{"formula": "triclinic NaMg2(SO3)2(OH)·H2O", "sg": "P-1", "xc": "r2SCAN+rVV10 shifted to the HSE06 gap", "index of refraction at 589 nm along a principal axis tilted 47° from b": 1.57, "index of refraction at 589 nm along a principal axis tilted 44° from b": 1.65, "refractive index n at 19° from [100] (λ = 589 nm)": 1.66}
{"formula": "trigonal AlZnAgF6", "sg": "P-31c", "xc": "r2SCAN shifted to the HSE06 gap", "ordinary-ray index of refraction at a wavelength of 589 nm": 1.48, "RI at 589 nm (along c)": 1.47}
{"formula": "6H-MnSrO3", "sg": "P63/mmc", "xc": "r2SCAN+U shifted to the HSE06 gap", "ordinary-ray index of refraction at a wavelength of 589 nm": 2.50, "RI at 589 nm (along c)": 2.61}
{"formula": "tetragonal SnCd2Cl8", "sg": "I-42m", "xc": "r2SCAN+rVV10 shifted to the HSE06 gap", "ordinary-ray index of refraction at a wavelength of 589 nm": 1.78, "RI at 589 nm (along c)": 1.79}
{"formula": "monoclinic Ca2B6O11", "sg": "P21/c", "xc": "r2SCAN shifted to the HSE06 gap", "principal refractive index at 589 nm (axis inclined 28° to c)": 1.61, "refractive index n at 50° from [100] (λ = 589 nm)": 1.66, "b-axis refractive index at 589 nm": 1.67}
{"formula": "BaAg2Br4", "sg": "I-42d", "xc": "r2SCAN+rVV10 shifted to the HSE06 gap", "ordinary-ray index of refraction at a wavelength of 589 nm": 1.98, "RI at 589 nm (along c)": 2.02}
{"formula": "trigonal RuMgRbBr6", "sg": "P312", "xc": "r2SCAN+rVV10 shifted to the HSE06 gap", "ordinary-ray index of refraction at a wavelength of 589 nm": 2.06, "RI at 589 nm (along c)": 1.91}
{"formula": "monoclinic NpLi2NaO4", "sg": "Cm", "xc": "r2SCAN shifted to the HSE06 gap", "b-axis refractive index at 589 nm": 1.89, "RI at 589 nm (along c)": 1.89, "RI (589 nm, ⊥ bc plane)": 2.01}
{"formula": "orthorhombic MnF4", "sg": "Cmce", "xc": "r2SCAN+U+rVV10 shifted to the HSE06 gap", "refractive index along the a axis at 589 nm": 1.84, "b-axis refractive index at 589 nm": 1.95, "RI at 589 nm (along c)": 1.92}
{"formula": "monoclinic C16H10O6", "sg": "P21/c", "xc": "r2SCAN+rVV10 shifted to the HSE06 gap", "refractive index n at 25° from [100] (λ = 589 nm)": 1.58, "b-axis refractive index at 589 nm": 1.94, "principal refractive index at 589 nm (axis inclined 46° to c)": 1.96}
{"formula": "Sr2RhIrO8", "sg": "P-1", "xc": "r2SCAN shifted to the HSE06 gap", "refractive index n at 20° from [100] (λ = 589 nm)": 2.24, "index of refraction at 589 nm along a principal axis tilted 37° from b": 3.33, "principal refractive index at 589 nm (axis inclined 32° to c)": 3.66}
{"formula": "rhombohedral Mg3Li2Si2", "sg": "R3m", "xc": "r2SCAN shifted to the HSE06 gap", "ordinary-ray index of refraction at a wavelength of 589 nm": 4.72, "RI at 589 nm (along c)": 4.79}